Calculated properties

optB88-vdW gives NaLi3Be2Te3S [Cm] (remark: doubtful: it includes the strain energy of another functional's geometry) a NaLi₃Be₂S₄–NaLi₃Be₂Te₄ mixing energy (Cm endmembers as reference) of 10.97 meV/atom.